{"compound": "orthorhombic tantalum pentoxide", "space_group": "Cmmm", "system": "(010) slab, 6.5 Å thin film", "method": "PBE0@PBE", "ionization potential [eV]": 7.21}